Calculated properties

gas-phase reaction SiMe(NMe2)3 + NH3 → SiMe(NH2)(NMe2)2 + HNMe2 by transition-state theory on CCSD(T)//PBE0-D3(BJ) (remark: not checked against measurements; the barrier from the reactants' complex may be much higher) → log10(k′/s⁻¹), with k′ the pseudo-first-order rate constant at 100 Pa co-reactant and 200 °C -15.5, log10(k′/s⁻¹), with k′ the pseudo-first-order rate constant at 100 Pa co-reactant and 300 °C -12.4, log10(k′/s⁻¹), with k′ the pseudo-first-order rate constant at 100 Pa co-reactant and 400 °C -10.3
reaction Hacac* → acac* + H* on Si-terminated IrSi(011) (axes b < a < c), Hacac: acetylacetone (enol), acac: acetylacetonate by r2SCAN+rVV10//rev-vdW-DF2 (remark: not checked against measurements) → reaction energy relative to isolated adsorbed species, without coadsorbate interactions -0.65 eV
a-InGaZnO₄ (cooling rate 270 K/ps), In atom (with a share of the trapped electrons; neighbours O at 2.08, 2.10 and 2.23 Å; nearest metal Zn at 2.66 Å; 1.57 Å from the defect) at an O vacancy holding one H (charge -1; as H on metal; the missing O was bonded to 1 In and 3 Zn; nearest metals In at 1.6 Å, In at 1.8 Å, Zn at 2.0 Å, Zn at 3.6 Å and In at 3.9 Å) by LAK ΔSCF on r2SCAN geometries (remark: not checked against measurements; a learned potential made the glass; metals trap two of the electrons, and in HSE06 such forms are almost never as stable as charge +1; includes a lasting rearrangement of the glass; without the cell's charged background, about 0.2 eV higher per unit of positive charge) → In 3d binding energy relative to the average for indium in the defect-free film 0.41 eV
C_Ni in NiAl(100) (Al-terminated, site depth 4.3 Å), C relaxes off the site by r2SCAN+rVV10 on rescaled rev-vdW-DF2 geometries (remark: the same calculation in rev-vdW-DF2 missed its lab check on pure metals; the clean slab may be magnetic; run without spin, though it may be magnetic) → substitutional incorporation energy of C from CH₄ gas, with 2 H₂ released and the displaced Ni placed in ferromagnetic solid Ni 4.99 eV
gas-phase dissociation Zn(NEt2) → Zn + NEt2 by ωB97M-V//ωB97X-D3(BJ) (remark: not checked against measurements) → energy required to break the bond at T = 0 K 0.39 eV
amorphous indium gallium zinc oxide with an atomic ratio of In:Ga:Zn = 3:1:1, O atom (bonded to 2 In and 2 Ga; 3.24 Å from the defect) at interstitial H (charge -1; as a hydroxyl; nearest metals Zn at 2.3 Å, Zn at 2.5 Å, In at 2.5 Å, In at 2.8 Å and Ga at 3.0 Å) by DFT-r2SCAN (remark: not checked against measurements; a learned potential made the glass; metals trap two of the electrons, and in HSE06 such forms are almost never as stable as charge +1; includes a lasting rearrangement of the glass; without the cell's charged background, about 0.2 eV higher per unit of positive charge; with the core hole its sign may differ) → O 1s binding energy shift in the initial-state approximation, relative to the O mean in the pristine film 0.62 eV, O 1s binding energy shift without final-state effects, relative to the same atom in the absence of the defect 0.41 eV
the reaction Hhfac* → hfac* + H* on Rh(111), Hhfac: hexafluoroacetylacetone (enol), hfac: hexafluoroacetylacetonate by optB88-vdW//rev-vdW-DF2 (remark: not checked against measurements) → reaction energy relative to isolated adsorbed species, without coadsorbate interactions -0.06 eV
4H-SiC:Sb (P63mc, [Sb] = 3.0×10²¹ cm⁻³, 6.25% of C sites), periodic array of neutral dopants, site beside 4 Si (hexagonal), at the undoped r2SCAN lattice, site symmetry 3m, no spin-orbit coupling by DFT-r2SCAN (remark: not checked against measurements; another form is close in energy, and other methods may prefer it; the valence band edge is ill-defined) → calculated mean energy of the third-lowest minority-spin impurity band in the gap (above the valence band edge) 2.14 eV, calculated bottom of the third-lowest minority-spin impurity band in the gap (above the valence band edge) 1.66 eV, calculated top of the third-lowest minority-spin impurity band in the gap (above the valence band edge) 2.62 eV, filling of the third-lowest minority-spin impurity band in the gap 17 %, share on Sb of the third-lowest minority-spin impurity band in the gap 18 %, share on Sb's neighbors of the third-lowest minority-spin impurity band in the gap 29 %
the gas-phase dissociative ionization e⁻ + BH2(NH3) → BH2⁺ + NH3 + 2 e⁻ by ωB97M-V//ωB97X-D3(BJ) (remark: not checked against measurements) → thermochemical threshold at 0 K 9.45 eV
gas-phase dissociation Ti(allyl)Cl3⁺ (rearranged) → TiCl3 + allyl⁺ by ωB97M-V//ωB97X-D3(BJ) (remark: not checked against measurements) → dissociation energy at 0 K 1.16 eV
the gas-phase ion-pair formation e⁻ + TaO(OH)2 → Ta(OH)2⁺ + O⁻ + e⁻ by PBE0-D3(BJ)//ωB97X-D3(BJ) (remark: not checked against measurements; a ground state's spin is unsure) → thermochemical threshold at 0 K 13.30 eV
Al₂O₃ in the amorphous state, one H2 molecule, at one cell's bottleneck, in a ring of 6 Al and 6 O atoms, centred 1.62 Å from the nearest atom of the undisturbed glass, closest contact H to Al 1.91 Å by r2SCAN on r2SCAN+rVV10 geometries (remark: not checked against measurements; a learned potential made the glass) → activation energy for permeation, from the gas phase to the top of the easiest path through the glass 2.75 eV, percolation barrier for diffusion through the glass, measured from the deepest site 2.62 eV
HF* → F* + H* on O-precovered Mo(110) (10.7 O/nm²), 1.12 nm² cell by RPBE//rev-vdW-DF2 (remark: the layer has a lower arrangement that the search missed) → energy barrier for the surface reaction from the adsorbed initial state 0.83 eV, apparent activation barrier, referenced to the gas-phase reactant 0.79 eV, change in transition-state energy from the clean surface, with both energies relative to the gas 0.67 eV
hexagonal beryllium oxide (#186), γ-line for a rigid shift of 1/3[1̄21̄0] on the (101̄0) plane, between atomic planes 1.51 Å apart, under 3% compressive strain along the plane's normal, counting the work against that constant stress by LDA on r2SCAN geometries (remark: not checked against measurements) → γ_usf, relaxed parallel as well as perpendicular to the slip plane 3076 mJ/m²
solution-phase Si–Br scission by HF (halogen-etched silicon model cluster Si(SiH₃)₃–Br, water as solvent), 2 further explicit waters, etchant at 1 mol/L, associative path by ωB97M-V/C-PCM//B3LYP-D4 (remark: this method missed its lab check) → Gibbs energy of activation at 25 °C taken as the largest increase from the reactants or any preceding minimum 58.8 kJ/mol, log10 of the per-bond transition state theory rate in s⁻¹ at 25 °C in 1 M etchant 2.5
ZnCl₂ adsorbed on the Ru (0001) facet by detailed balance with unit sticking on optB88-vdW//rev-vdW-DF2 (remark: the same calculation in rev-vdW-DF2 missed its lab check on binding energies; some starts fell apart, so it may be short-lived) → lg(k_des/s⁻¹) at T = 200 °C -5.2, lg(k_des/s⁻¹) at T = 300 °C -1.7, lg(k_des/s⁻¹) at T = 400 °C 0.7